DFT results

Formula, Symmetry, Case, Method, Remark, ω_max(Γ) [cm^-1]
rhombohedral C3H12GaN, "R3m, No. 160", at 8 GPa, r2SCAN+D3(BJ), without LO-TO splitting, 3172
orthorhombic SrCa3Ir2Ag2N2, "Fmmm, No. 69", -, DFT-PBEsol, without LO-TO splitting, 919
orthorhombic Ca2RuCoSn4, "Amm2, No. 38", -, DFT-PBEsol, without LO-TO splitting, 208
monoclinic S2As2O9, "P21/c, No. 14", at 0.5 GPa, rVV10, without LO-TO splitting, 1205